Simulation summary

Mn3Pt in P63/mmc, +4.5% uniaxial strain along [1-100], other dimensions held
functional: LDA
remark: doubtful
energy relative to the unstrained cell: 33.27 meV/atom